* Sr8RuIr3 in Pm-3m: DFT (r2SCAN) (remark: doubtful: the cell and its end members may not have kept one structure) E_mix (ref. Sr₂Ir and Sr₂Ru, both Fm-3m) -0.732 meV per atom